{"compound": "chromium(III) nitride", "space_group": "#186", "system": "treated as non-magnetic", "method": "PBE", "shear modulus [GPa]": 215, "Young's modulus [GPa]": 526, "experiment": "CrN (B1-NaCl, Fm-3m): Young's modulus = 400 GPa"}
{"compound": "BaSrMo2O6", "space_group": "P4/mmm", "method": "r²SCAN", "shear modulus [GPa]": 89, "Young's modulus [GPa]": 230}
{"compound": "LiIn2AlCl6", "space_group": "#225", "method": "r2SCAN+rVV10", "density [g/cm³]": 3.48, "energy above competing phases [meV/atom]": 28, "cohesive energy [eV/atom]": 3.42}
{"compound": "Bi2Ge2Po2Te3", "space_group": "#156", "method": "r2SCAN+D4", "volume [Å³/atom]": 32}
{"compound": "NaLaGe", "space_group": "Pnma", "method": "r²SCAN", "formation energy [eV/atom]": -0.6}
{"compound": "K2CoCl2F4", "space_group": "#12", "method": "r2SCAN+U", "formation energy [eV/atom]": -2.1}
{"compound": "Pt5InSi", "space_group": "#123", "method": "r²SCAN", "shear modulus [GPa]": 75, "Young's modulus [GPa]": 202}
{"compound": "La2PtH4O2", "space_group": "#69", "method": "r²SCAN", "density [g/cm³]": 7.25, "energy above competing phases [meV/atom]": -121, "cohesive energy [eV/atom]": 4.95}